{"compound": "YB12 on O-terminated diamond(111)", "method": "r2SCAN with HSE06 band edges", "remark": "this method failed its lab check", "electron barrier [eV]": 1.29, "hole barrier [eV]": 4.01}
{"compound": "rhombohedral trinickel diselenide (10-11) on top of cubic VFeSb (110)", "method": "r2SCAN+rVV10", "shortest distance across [Å]": 2.32, "interface dipole [eV]": 0.49}
{"compound": "cubic cadmium selenide (110)/chalcopyrite silver aluminum telluride (110) heterostructure, coincidence cell 3", "method": "r2SCAN+rVV10 with dielectric-dependent hybrid r2SCAN band edges", "remark": "this method missed its lab check", "valence offset (film less substrate) [eV]": -0.81, "conduction offset (film less substrate) [eV]": -1.34}
{"compound": "Cu3Au-type NbIr3 (100) on top of tetragonal barium orthostannate (001)", "method": "r2SCAN+rVV10", "shortest distance across [Å]": 1.99, "interface dipole [eV]": 4.28}
{"compound": "hexagonal ruthenium (0001) on top of tetragonal HgCdTe2 (100) [zincblende (110)]", "method": "r2SCAN+rVV10", "shortest distance across [Å]": 2.65, "interface dipole [eV]": 0.98}
{"compound": "substitutional Zn on the Ga site at the Pd(001)/GaAs(001) interface", "system": "at a coverage of 1.56 × 10¹⁴ atoms cm⁻²", "method": "r2SCAN meta-GGA", "remark": "an idealized interface; this method failed its lab check on Si and Ge", "shift of the electron barrier (doped less clean) [eV]": 0.30}
{"compound": "Si→B substitution at the Er3Si5(11-21)/Si(001) junction interface", "system": "at a coverage of 1.69 × 10¹⁴ atoms cm⁻²", "method": "r2SCAN meta-GGA", "remark": "another sort of site lies lower; a lone dopant may differ; an idealized interface; this method failed its lab check", "energy relative to the main interface site (in place of Si, in the interior of Si) [eV]": 0.70, "energy relative to the main interface site (in place of Si, in the seventh atomic layer of Si) [eV]": 0.63, "energy relative to the main interface site (in place of Si, in the third atomic layer of Si) [eV]": 0.35, "energy relative to the main interface site (in place of Si, in the first atomic layer of Si) [eV]": 0.19, "energy relative to the main interface site (in place of Si, in the first atomic layer of Er3Si5) [eV]": 0.20, "energy relative to the main interface site (in place of Si, in the second atomic layer of Er3Si5) [eV]": 0.14}
{"compound": "cubic lutetium titanate (100) on top of cubic RuGe (100)", "method": "r2SCAN+rVV10", "work of separation [J/m²]": 1.06, "shortest distance across [Å]": 1.88, "interface dipole [eV]": 0.82}
{"compound": "lead hafnate/Sr0.5Ca0.5Zr0.5Ti0.5O3 heterostructure on SrZr0.75Ti0.25O3(001)", "method": "a dielectric-dependent hybrid with spin–orbit coupling", "remark": "this method failed a lab check: barrier for electrons", "electron barrier from the first layer into the second [eV]": 0.050}
{"compound": "α-Ta (111) on top of trigonal Ge2As2Te5 (0001)", "method": "r2SCAN+rVV10", "shortest distance across [Å]": 2.69, "interface dipole [eV]": -0.73}
{"compound": "largely disordered CaZr on amorphous Al2O3", "method": "r2SCAN meta-GGA", "remark": "a learned potential made the glass; this method failed its lab check", "effective work function [eV]": 2.888}
{"compound": "GaAs/Al0.6875Ga0.3125As0.9375P0.0625 on GaAs(001)", "method": "HSE06 with spin–orbit coupling", "electron barrier from the first layer into the second [eV]": 0.228, "hole barrier from the first layer into the second [eV]": 0.425, "theoretical first layer's gap [eV]": 1.304, "theoretical second layer's gap [eV]": 1.957}